Formula, Symmetry, Method, Hole mass (harmonic mean over directions) [m_e]
SbPbF7, P-1, r2SCAN+rVV10, 3.043